## the reaction SiH2I2* → SiHI2* + H* on Si-terminated tetragonal MoSi2(112) precovered with 14.5 F per nm², 1.24 nm² cell
harmonic transition-state theory on RPBE//rev-vdW-DF2 results
remark: the layer has a lower arrangement that the search missed; the surface itself rearranges; the layer rearranges into a higher form than its reference, and a lower one may exist; may include a further rebuilding of the surface
log10(reaction probability per collision from the gas) at 300 °C, site blocking by the layer ignored: -25.1

## conversion of surface-bound HCHO to surface-bound CH2 and one O adatom on Rh(111) with acac preadsorbed at an areal density of 1.9 nm⁻², 1.57 nm² cell, acac: acetylacetonate
harmonic transition-state theory on rev-vdW-DF2 results
remark: this method missed its lab check on clean surfaces' barriers; any barrier to entering the layer is left out
log10(reaction probability per collision from the gas) at 300 °C, site blocking by the layer ignored: -4.2

## elementary step chd* → cyclo[CH2CHCHCHCHCH]* + H* on Ir(111) with coadsorbed CO at 5.8 per nm², 1.03 nm² cell, chd: 1,3-cyclohexadiene
harmonic transition-state theory on RPBE//rev-vdW-DF2 results
remark: the layer rearranges into a higher form than its reference, and a lower one may exist; any barrier to entering the layer is left out; may be too fast, as any rise to the separated fragments isn't counted
log10(reaction probability per collision from the gas) at 300 °C, site blocking by the layer ignored: -17.1

## dissociation of adsorbed HCOOH into adsorbed COOH and H on N(CH3)2-precovered Mo(110) (4.5 N(CH3)2 per nm²), 1.12 nm² cell
harmonic transition-state theory on optB88-vdW//rev-vdW-DF2 results
remark: the same calculation in rev-vdW-DF2 missed its lab check on clean surfaces' barriers; the layer rearranges into a higher form than its reference, and a lower one may exist; any barrier to entering the layer is left out
log10(reaction probability per collision from the gas) at 300 °C, site blocking by the layer ignored: 0.0